Computed values

## O(2×2)/Ru(0001) surface with hcp-site O at 1/4 ML coverage, surface Ru atom (bonded to 9 Ru, and to O of the adsorbate; 1.2 Å below the adsorbate-free surface's top heavy atom) beside intact adsorbed Si(nPr)(OMe)3, surface coverage 0.57 nm⁻²
r2SCAN on r2SCAN+rVV10 geometries results
ground-state Bader charge of Ru: 0.12 e
Bader charge on Ru in the core-hole state, including the charge of the hole: -0.16 e